{"formula": "chromium–lead neutral-atom pair in isolation", "case": "lowest-energy state found, with respect to the isolated atoms", "xc": "scalar-relativistic Hartree-Fock", "remark": "not checked against measurements; lacks spin-orbit coupling, which matters here", "interaction energy at a separation of 1.6 Å [eV]": 19.25, "interaction energy at a separation of 1.8 Å [eV]": 8.958, "interaction energy at a separation of 2 Å [eV]": 3.911, "interaction energy at a separation of 2.2 Å [eV]": 1.437, "interaction energy at a separation of 2.4 Å [eV]": 0.261}
{"formula": "neon–silicon neutral-atom pair in isolation", "case": "lowest-energy state found, with respect to the isolated atoms", "xc": "scalar-relativistic r2SCAN", "remark": "not checked against measurements", "interaction energy at a separation of 0.8 Å [eV]": 86.10, "interaction energy at a separation of 0.9 Å [eV]": 50.40, "interaction energy at a separation of 1 Å [eV]": 30.11, "interaction energy at a separation of 1.1 Å [eV]": 18.43, "interaction energy at a separation of 1.2 Å [eV]": 11.58, "interaction energy at a separation of 1.3 Å [eV]": 7.470}
{"formula": "molybdenum–mercury neutral-atom pair in isolation", "case": "lowest-energy state found, with respect to the isolated atoms", "xc": "scalar-relativistic r2SCAN", "remark": "not checked against measurements", "interaction energy at a separation of 0.9 Å [eV]": 440.0, "interaction energy at a separation of 1 Å [eV]": 273.7, "interaction energy at a separation of 1.1 Å [eV]": 174.8, "interaction energy at a separation of 1.2 Å [eV]": 114.4, "interaction energy at a separation of 1.3 Å [eV]": 76.35, "interaction energy at a separation of 1.4 Å [eV]": 51.68}
{"formula": "hydrogen–platinum neutral-atom pair in isolation", "case": "lowest-energy state found, with respect to the isolated atoms", "xc": "scalar-relativistic r2SCAN", "remark": "not checked against measurements; lacks spin-orbit coupling, which matters here", "interaction energy at a separation of 0.45 Å [eV]": 180.7, "interaction energy at a separation of 0.5 Å [eV]": 131.2, "interaction energy at a separation of 0.6 Å [eV]": 70.79, "interaction energy at a separation of 0.7 Å [eV]": 38.71, "interaction energy at a separation of 0.8 Å [eV]": 20.74, "interaction energy at a separation of 0.9 Å [eV]": 10.30}
{"formula": "hydrogen–nitrogen neutral-atom pair in isolation", "case": "lowest-energy state found, with respect to the isolated atoms", "xc": "scalar-relativistic PBE0", "remark": "not checked against measurements", "interaction energy at a separation of 0.6 Å [eV]": 7.457, "interaction energy at a separation of 0.7 Å [eV]": 1.248, "interaction energy at a separation of 0.8 Å [eV]": -1.819, "interaction energy at a separation of 0.9 Å [eV]": -3.199}
{"formula": "an isolated pair of neutral Ga and In atoms", "case": "lowest electronic state found, relative to the separate atoms", "xc": "scalar-relativistic ωB97M-V", "remark": "not checked against measurements", "interaction energy at a separation of 0.3 Å [eV]": 9354.5, "interaction energy at a separation of 0.35 Å [eV]": 6267.6, "interaction energy at a separation of 0.4 Å [eV]": 4401.8, "interaction energy at a separation of 0.45 Å [eV]": 3148.0, "interaction energy at a separation of 0.5 Å [eV]": 2238.1, "interaction energy at a separation of 0.6 Å [eV]": 1206.5}
{"formula": "an isolated pair of neutral Li and Cl atoms", "case": "lowest electronic state found, relative to the separate atoms", "xc": "scalar-relativistic r2SCAN", "remark": "not checked against measurements", "interaction energy at a separation of 0.05 Å [eV]": 10454.7, "interaction energy at a separation of 0.07 Å [eV]": 6681.1, "interaction energy at a separation of 0.1 Å [eV]": 3984.5, "interaction energy at a separation of 0.125 Å [eV]": 2810.2, "interaction energy at a separation of 0.15 Å [eV]": 2085.2, "interaction energy at a separation of 0.2 Å [eV]": 1279.0}
{"formula": "sodium–tin neutral-atom pair in isolation", "case": "lowest-energy state found, with respect to the isolated atoms", "xc": "scalar-relativistic ωB97M-V", "remark": "not checked against measurements", "interaction energy at a separation of 2 Å [eV]": 1.648, "interaction energy at a separation of 2.2 Å [eV]": 0.194, "interaction energy at a separation of 2.4 Å [eV]": -0.585}
{"formula": "nitrogen–sulfur neutral-atom pair in isolation", "case": "lowest-energy state found, with respect to the isolated atoms", "xc": "scalar-relativistic PBE0", "remark": "not checked against measurements", "interaction energy at a separation of 0.8 Å [eV]": 66.86, "interaction energy at a separation of 0.9 Å [eV]": 34.77, "interaction energy at a separation of 1 Å [eV]": 15.92, "interaction energy at a separation of 1.1 Å [eV]": 5.232, "interaction energy at a separation of 1.2 Å [eV]": -0.563, "interaction energy at a separation of 1.3 Å [eV]": -3.464}
{"formula": "an isolated pair of neutral Te and Au atoms", "case": "lowest electronic state found, relative to the separate atoms", "xc": "scalar-relativistic ωB97M-V", "remark": "not checked against measurements", "interaction energy at a separation of 0.9 Å [eV]": 536.4, "interaction energy at a separation of 1 Å [eV]": 341.1, "interaction energy at a separation of 1.1 Å [eV]": 218.0, "interaction energy at a separation of 1.2 Å [eV]": 139.9, "interaction energy at a separation of 1.3 Å [eV]": 89.68, "interaction energy at a separation of 1.4 Å [eV]": 56.98}
{"formula": "palladium–xenon neutral-atom pair in isolation", "case": "lowest-energy state found, with respect to the isolated atoms", "xc": "scalar-relativistic Hartree-Fock", "remark": "not checked against measurements", "interaction energy at a separation of 1.4 Å [eV]": 49.55, "interaction energy at a separation of 1.5 Å [eV]": 32.55, "interaction energy at a separation of 1.6 Å [eV]": 21.44, "interaction energy at a separation of 1.8 Å [eV]": 9.218, "interaction energy at a separation of 2 Å [eV]": 3.868, "interaction energy at a separation of 2.2 Å [eV]": 1.596}
{"formula": "zinc–bromine neutral-atom pair in isolation", "case": "lowest-energy state found, with respect to the isolated atoms", "xc": "scalar-relativistic Hartree-Fock", "remark": "not checked against measurements", "interaction energy at a separation of 0.6 Å [eV]": 937.4, "interaction energy at a separation of 0.7 Å [eV]": 546.2, "interaction energy at a separation of 0.8 Å [eV]": 306.4, "interaction energy at a separation of 0.9 Å [eV]": 179.8, "interaction energy at a separation of 1 Å [eV]": 110.3, "interaction energy at a separation of 1.1 Å [eV]": 69.90}
{"formula": "zinc–krypton neutral-atom pair in isolation", "case": "lowest-energy state found, with respect to the isolated atoms", "xc": "scalar-relativistic LDA", "remark": "not checked against measurements", "interaction energy at a separation of 2 Å [eV]": 2.584, "interaction energy at a separation of 2.2 Å [eV]": 1.336, "interaction energy at a separation of 2.4 Å [eV]": 0.675, "interaction energy at a separation of 2.6 Å [eV]": 0.315, "interaction energy at a separation of 2.8 Å [eV]": 0.120, "interaction energy at a separation of 3 Å [eV]": 0.018}
{"formula": "vanadium–xenon neutral-atom pair in isolation", "case": "lowest-energy state found, with respect to the isolated atoms", "xc": "scalar-relativistic Hartree-Fock", "remark": "not checked against measurements", "interaction energy at a separation of 0.7 Å [eV]": 659.3, "interaction energy at a separation of 0.8 Å [eV]": 423.0, "interaction energy at a separation of 0.9 Å [eV]": 283.0, "interaction energy at a separation of 1 Å [eV]": 191.1, "interaction energy at a separation of 1.1 Å [eV]": 128.9, "interaction energy at a separation of 1.2 Å [eV]": 87.34}
{"formula": "an isolated pair of neutral Na and Mg atoms", "case": "lowest electronic state found, relative to the separate atoms", "xc": "scalar-relativistic MP2", "remark": "not checked against measurements", "interaction energy at a separation of 0.8 Å [eV]": 94.57, "interaction energy at a separation of 0.9 Å [eV]": 57.70, "interaction energy at a separation of 1 Å [eV]": 36.34, "interaction energy at a separation of 1.1 Å [eV]": 23.85, "interaction energy at a separation of 1.2 Å [eV]": 16.40, "interaction energy at a separation of 1.3 Å [eV]": 11.83}
{"formula": "rhodium–lanthanum neutral-atom pair in isolation", "case": "lowest-energy state found, with respect to the isolated atoms", "xc": "scalar-relativistic Hartree-Fock", "remark": "not checked against measurements", "interaction energy at a separation of 1.4 Å [eV]": 36.62, "interaction energy at a separation of 1.5 Å [eV]": 21.51, "interaction energy at a separation of 1.6 Å [eV]": 12.08, "interaction energy at a separation of 1.8 Å [eV]": 2.935, "interaction energy at a separation of 2 Å [eV]": 0.225}
{"formula": "zinc–lead neutral-atom pair in isolation", "case": "lowest-energy state found, with respect to the isolated atoms", "xc": "scalar-relativistic PBE0", "remark": "not checked against measurements", "interaction energy at a separation of 0.8 Å [eV]": 529.9, "interaction energy at a separation of 0.9 Å [eV]": 329.8, "interaction energy at a separation of 1 Å [eV]": 208.7}
{"formula": "an isolated pair of neutral H and Hf atoms", "case": "lowest electronic state found, relative to the separate atoms", "xc": "scalar-relativistic PBE0", "remark": "not checked against measurements", "interaction energy at a separation of 0.3 Å [eV]": 488.2, "interaction energy at a separation of 0.35 Å [eV]": 333.6, "interaction energy at a separation of 0.4 Å [eV]": 236.3}
{"formula": "an isolated pair of neutral Hf and Au atoms", "case": "lowest electronic state found, relative to the separate atoms", "xc": "scalar-relativistic r2SCAN", "remark": "not checked against measurements", "interaction energy at a separation of 1 Å [eV]": 297.0}
{"formula": "boron–scandium neutral-atom pair in isolation", "case": "lowest-energy state found, with respect to the isolated atoms", "xc": "scalar-relativistic PBE0", "remark": "not checked against measurements", "interaction energy at a separation of 0.1 Å [eV]": 7849.4, "interaction energy at a separation of 0.125 Å [eV]": 5525.2, "interaction energy at a separation of 0.15 Å [eV]": 4093.1, "interaction energy at a separation of 0.2 Å [eV]": 2450.6, "interaction energy at a separation of 0.25 Å [eV]": 1558.9, "interaction energy at a separation of 0.3 Å [eV]": 1034.2}
{"formula": "potassium–niobium neutral-atom pair in isolation", "case": "lowest-energy state found, with respect to the isolated atoms", "xc": "scalar-relativistic PBE0", "remark": "not checked against measurements", "interaction energy at a separation of 2 Å [eV]": 2.441, "interaction energy at a separation of 2.2 Å [eV]": 1.031, "interaction energy at a separation of 2.4 Å [eV]": 0.260, "interaction energy at a separation of 2.6 Å [eV]": -0.139}
{"formula": "beryllium–vanadium neutral-atom pair in isolation", "case": "lowest-energy state found, with respect to the isolated atoms", "xc": "scalar-relativistic CCSD(T)", "remark": "not checked against measurements", "interaction energy at a separation of 0.07 Å [eV]": 11607.7, "interaction energy at a separation of 0.1 Å [eV]": 6851.2, "interaction energy at a separation of 0.125 Å [eV]": 4822.5, "interaction energy at a separation of 0.15 Å [eV]": 3569.9, "interaction energy at a separation of 0.2 Å [eV]": 2128.8, "interaction energy at a separation of 0.25 Å [eV]": 1346.1}
{"formula": "indium–iridium neutral-atom pair in isolation", "case": "lowest-energy state found, with respect to the isolated atoms", "xc": "scalar-relativistic PBE0", "remark": "not checked against measurements; lacks spin-orbit coupling, which matters here", "interaction energy at a separation of 1.1 Å [eV]": 187.2, "interaction energy at a separation of 1.2 Å [eV]": 120.8, "interaction energy at a separation of 1.3 Å [eV]": 77.93, "interaction energy at a separation of 1.4 Å [eV]": 50.10, "interaction energy at a separation of 1.5 Å [eV]": 31.94, "interaction energy at a separation of 1.6 Å [eV]": 20.01}
{"formula": "cobalt–xenon neutral-atom pair in isolation", "case": "lowest-energy state found, with respect to the isolated atoms", "xc": "scalar-relativistic PBE0", "remark": "not checked against measurements", "interaction energy at a separation of 0.3 Å [eV]": 8945.9, "interaction energy at a separation of 0.35 Å [eV]": 6023.7, "interaction energy at a separation of 0.4 Å [eV]": 4225.3, "interaction energy at a separation of 0.45 Å [eV]": 3016.6, "interaction energy at a separation of 0.5 Å [eV]": 2150.8, "interaction energy at a separation of 0.6 Å [eV]": 1160.8}